DFT results

Compound	Space group	Case	Method	Remark	Energy relative to the P1 order with 50% unlike pairs [meV/atom]
InGa₃Al₂P₂As₄	P1, triclinic	-	PBE	doubtful: it includes the strain energy of another functional's geometry	1.437
Cu2ZnSnS3Se	C2	-	r²SCAN+D3(BJ)	doubtful: it includes the strain energy of another functional's geometry	0.909
ordered Hf₀.₇₅Zr₀.₂₅O₂	P-1, triclinic	ordered, space group P-1, 41% unlike pairs	r2SCAN	doubtful: it includes the strain energy of another functional's geometry	0.288